First-principles data

ordered Sr$_2$Mo$_{0.5}$W$_{0.5}$O$_4$ [Cmmm]
functional: MACE-MPA-0 (machine-learned potential)
V/N: 14.9 Å^3/atom

(001) Y$_3$Ge$_2$Si$_2$ surface [C2/m], film 6.7 angstroms in thickness
functional: r²SCAN
average DOS within approximately ±0.2 eV of the Fermi level: 0.560 states/eV per atom

(110) SrPt$_2$In$_3$ surface [Cmcm], film 13.5 angstroms in thickness
functional: PBEsol
E$_{vac}$ − E$_F$: 2.67 eV

NaBiTi$_2$O$_6$ [P4mm], $\mathrm{V_{Ti}}^{×}$, 40-site supercell, all Δμ = 0 relative to the elemental phases
functional: r²SCAN
defect formation energy: 12.83 eV